Computed values

Calculations on an O atom (bonded to 1 In and 2 Ga; 2.71 Å from the defect) at interstitial H (charge -1; as H on metal; nearest metals Ga at 1.7 Å, Ga at 1.9 Å, In at 3.3 Å, Ga at 3.4 Å and Ga at 3.4 Å) in amorphous In-Ga mixed oxide with a molar In-to-Ga ratio of 1:2 with HSE06 on r2SCAN geometries (remark: such values missed their lab check; a learned potential made the glass; usually not the lowest form at this charge) yield a C_Q(¹⁷O) of 4.86 MHz.

With r2SCAN meta-GGA, we obtain for an O atom (bonded to 2 In and 1 Ga; to 3 Ga without the defect; 2.49 Å from the defect) at an O vacancy with one H 2.1 Å away (charge -1; as H on metal; the missing O was bonded to 3 Ga; the metals nearest to the vacant site are Ga at 1.7 Å, In at 1.7 Å, Ga at 2.7 Å, Ga at 3.3 Å and Ga at 3.4 Å) in amorphous In-Ga oxide (In:Ga = 1:1) (remark: such values missed their lab check; a learned potential made the glass; metals trap two of the electrons, and in HSE06 such forms are almost never as stable as charge +1; includes a lasting rearrangement of the glass) a C_Q(¹⁷O) of -4.22 MHz and a quadrupolar asymmetry parameter ηQ of 0.83.

With r2SCAN meta-GGA, we obtain for an O atom (bonded to 2 In and 1 Ga; 3.42 Å from the defect) at interstitial H (charge -1; as H on metal; nearest metals Ga at 1.9 Å, In at 1.9 Å, Ga at 3.0 Å, Ga at 3.2 Å and Ga at 3.3 Å) in amorphous In-Ga-Zn-O (In:Ga:Zn = 2:3:1) (remark: such values missed their lab check; a learned potential made the glass; usually not the lowest form at this charge) a C_Q(¹⁷O) of 2.79 MHz and a quadrupolar asymmetry parameter ηQ of 0.35.

Calculations on an O atom (bonded to 2 In and 1 Ga at 1.87 to 2.03 Å) in amorphous In-Ga-Zn-O (In:Ga:Zn = 3:1:1) (defect-free, melt-quenched sample 7) with LAK on r2SCAN geometries (remark: such values missed their lab check; a learned potential made the glass) yield a C_Q(¹⁷O) of 4.86 MHz.